1. amorphous In-Zn oxide (In:Zn = 1:3), O atom (bonded to 4 Zn; to 3 Zn without the defect; 3.65 Å from the defect) at interstitial H (charge +1; as a hydroxyl; nearest metals Zn at 2.3 Å, Zn at 2.5 Å, In at 2.8 Å, In at 2.8 Å and In at 3.0 Å): r2SCAN (remark: not checked against measurements; a learned potential made the glass; includes a lasting rearrangement of the glass; without the cell's charged background, about 0.2 eV higher per unit of positive charge; with the core hole its sign may differ) initial-state contribution to the O 1s binding energy shift from the average over O atoms in the defect-free film 0.19 eV, O 1s BE shift (initial state only, same atom, defective minus pristine) 0.28 eV
2. amorphous Ga-Zn oxide (Ga:Zn = 5:1), O atom (bonded to 3 Ga; 3.49 Å from the defect) at interstitial H (charge -1; as a hydroxyl; nearest metals Zn at 2.5 Å, Ga at 2.5 Å, Ga at 2.5 Å, Ga at 2.6 Å and Ga at 2.8 Å): r2SCAN (remark: not checked against measurements; a learned potential made the glass; metals trap two of the electrons; includes a lasting rearrangement of the glass; without the cell's charged background, about 0.2 eV higher per unit of positive charge; with the core hole its sign may differ) initial-state contribution to the O 1s binding energy shift from the average over O atoms in the defect-free film -0.08 eV, O 1s BE shift (initial state only, same atom, defective minus pristine) -0.52 eV
3. amorphous indium gallium zinc oxide with an atomic ratio of In:Ga:Zn = 2:3:1, O atom (bonded to 3 Ga; 3.21 Å from the defect) at interstitial H (charge -1; as H on metal; nearest metals Zn at 1.6 Å, Ga at 1.7 Å, Ga at 3.2 Å, Ga at 3.5 Å and Zn at 3.6 Å): r2SCAN (remark: not checked against measurements; a learned potential made the glass; usually not the lowest form at this charge; without the cell's charged background, about 0.2 eV higher per unit of positive charge; with the core hole its sign may differ) initial-state contribution to the O 1s binding energy shift from the average over O atoms in the defect-free film -0.11 eV, O 1s BE shift (initial state only, same atom, defective minus pristine) -0.35 eV
4. Ga-Zn-O in the amorphous phase (Ga:Zn at. ratio 1:2), O atom (bonded to 1 Ga and 3 Zn; 3.90 Å from the defect) at interstitial H (charge -1; as a hydroxyl; nearest metals Zn at 2.5 Å, Ga at 2.5 Å, Zn at 2.6 Å, Zn at 2.7 Å and Zn at 3.0 Å): r2SCAN (remark: not checked against measurements; a learned potential made the glass; metals trap two of the electrons, and in HSE06 such forms are almost never as stable as charge +1; includes a lasting rearrangement of the glass; without the cell's charged background, about 0.2 eV higher per unit of positive charge; with the core hole its sign may differ) initial-state contribution to the O 1s binding energy shift from the average over O atoms in the defect-free film -0.12 eV, O 1s BE shift (initial state only, same atom, defective minus pristine) 0.01 eV